Simulation summary

CuAu-type InGaAs2, mercury replacing gallium, -1 charge state, (001) monolayer superlattice of In and Ga planes approximating the largely random alloy; r2SCAN (remark: such values missed their lab check; one k-point can split like atoms by about 0.3 eV); initial-state As 3d core-level shift (CLS) in binding energy vs. pristine bulk, mean over 4 atoms 2.6 Å from the defect centre -0.46 eV
SrTiO3 in the cubic Pm-3m structure with 6.25% of the Ti atoms replaced by W (1.0×10²¹ cm⁻³), periodic dopants in the neutral charge state, lattice vectors of the r2SCAN-relaxed undoped host, spin-orbit effects omitted; TASK on r2SCAN geometries (remark: not checked against measurements); ratio of doped to pristine band group velocity at the Fermi level, with supercell folding corrected for 1.03; Fermi-surface spectral weight of the unfolded band 73 %; tungsten admixture in the band at the Fermi energy 8.9 %; site-projected band weight at the Fermi surface (replaced atom, before doping) 6.1 %
4H-SiC (P63mc), Cl on C's site next to P on Si's site, in its lowest form at each charge; DD-r2SCAN (remark: not checked against measurements); relaxation volume for q = +1, EF at the VBM 11.3 Å^3; defect relaxation volume in charge state +1 at EF = E_CBM 11.8 Å^3; gradient of formation energy against tensile biaxial strain, (001) plane, charge +1, p-type limit (EF at VBM) -262 meV/%; strain sensitivity of the defect formation energy under [100] uniaxial tensile stress, signed minimum over orientations (q = +1, Fermi level at VBM) -113 meV/%; max. dE_f/dε over orientations (uniaxial stress ∥ [100], tensile ε > 0, q = +1, EF = E_VBM) -88 meV/%
homogeneous gas-phase silylation step Ti(CH3)Cl3 + SiHCl3 → Ti(SiCl3)Cl3 + CH4; CCSD(T)//ωB97X-D3(BJ) (remark: not checked against measurements; its basis overbinds saddles with such heavy atoms, so the barrier is probably too low); enthalpy of the singlet transition state relative to the separated reactants at 298 K 117.9 kJ mol⁻¹
initially clean GaAs(110) after adsorption of 13.3 F atoms per nm², reaction 1/2 F2(g) → F(surface), surface unit cell of 1.35 nm²; rev-vdW-DF2//r2SCAN+rVV10 (remark: r2SCAN+rVV10 missed its lab check on metals; a rebuilt layer, which a real surface needn't reach); integral reaction energy at this coverage, averaged from zero coverage -3.29 eV; mean energy of reaction for raising the coverage from 11.8 per nm² to this value -3.27 eV
non-crystalline In–Ga–Zn oxide with [In]:[Ga]:[Zn] = 3:1:2, In atom (bonded to 6 O; 3.86 Å from the defect) at an O vacancy holding one H (charge -1; as H on metal; the missing O was bonded to 1 In and 2 Zn; nearest metals Zn at 1.8 Å, Zn at 2.0 Å, In at 2.1 Å, In at 3.3 Å and Ga at 3.4 Å); r2SCAN (remark: not checked against measurements; a learned potential made the glass; it may ionize in a larger cell; metals trap two of the electrons, and in HSE06 such forms are almost never as stable as charge +1; without the cell's charged background, about 0.2 eV higher per unit of positive charge; with the core hole its sign may differ); In 1s BE shift (initial state only) vs. mean In BE of the defect-free film 0.20 eV; initial-state ΔBE(In 1s) vs. the same atom without the defect -0.03 eV
heterobilayer of ZrSSe over PtSe2, stacked AbC AcB, with atomic planes Se, Zr, S from the bottom up in the upper layer, sites labeled bottom to top, uppercase for anions and lowercase for cations, strained to the same lattice parameter; rev-vdW-DF2 with spin-orbit coupling (remark: not checked against measurements; rough, as the gap is nearly or fully closed); E_VBM − E_vac (top-side vacuum, k at 0.24 of Γ→K) -5.494 eV; layer 1 contribution to the VBM (layers counted from the bottom) 85 %; layer 2 contribution to the VBM (layers counted from the bottom) 15 %; E_CBM(M) − E_vac (top side) -5.347 eV; proportion of the conduction-band-edge state localised in layer 1 from the bottom 1 %; proportion of the conduction-band-edge state localised in layer 2 from the bottom 99 %
octafluorocyclobutane adsorbed on bare Ta(110), molecularly adsorbed at 0.81 per nm²; vdW-DF2 (remark: the same calculation in r2SCAN+rVV10 missed its lab check); electronic adsorption energy ΔE_ads, exothermic negative -0.30 eV
non-crystalline In–Ga–Zn oxide with [In]:[Ga]:[Zn] = 2:1:2, Zn atom (bonded to 4 O; 3.41 Å from the defect) at an O vacancy with one H 3.5 Å away (charge -1; as H on metal; the missing O was bonded to 1 In, 1 Ga and 1 Zn; the metals nearest to the vacant site are Zn at 1.7 Å, In at 1.9 Å, In at 2.4 Å, Zn at 3.3 Å and In at 3.4 Å); r2SCAN (remark: such values missed their lab check; a learned potential made the glass; it may ionize in a larger cell; metals trap two of the electrons, and in HSE06 such forms are almost never as stable as charge +1); C_Q(⁶⁷Zn) 22.0 MHz; asymmetry parameter η of the electric field gradient tensor 0.83
EtOH adsorbed on bare tetragonal W2N(001), of the β-Mo2N type, coverage 0.68 per nm², intact; r2SCAN+rVV10 (remark: the surface is metastable, as it has a lower form); shortest O(adsorbate)-W(surface) bond length 2.20 Å; largest C-O bond length change upon adsorption 0.029 Å
amorphous oxide of In and Ga in the atomic ratio 1:2, Ga atom (bonded to 5 O; 2.62 Å from the defect) at interstitial H (charge +1; as a hydroxyl; nearest metals Ga at 2.4 Å, Ga at 2.5 Å, In at 2.5 Å, Ga at 2.6 Å and In at 2.8 Å); HSE06 on r2SCAN geometries (remark: such values missed their lab check; a learned potential made the glass); ⁷¹Ga QCC (C_Q) -8.7 MHz
clean (111)-oriented Cu2O surface, Ga atom (in C4H10Ga; bonded to 2 C, and to 2 O of the surface) of reacted GaEt3 (split into C4H10Ga (on O) and C2H5CuO (with CuO from the slab, with no bond to the surface)), coverage 0.81 × 10¹⁴ cm⁻²; HSE06 ΔSCF on r2SCAN+rVV10 geometries (remark: its lab check passed, but had no case like this; another termination may be more stable; the surface is metastable, as it has a lower form; includes a rearrangement of the slab; its calibration, in a metal, may not carry over; other products may be lower); Ga 2p3/2 BE (vs. E_vac of the adsorbate-free surface, one-point calibration to experiment) 1121.89 eV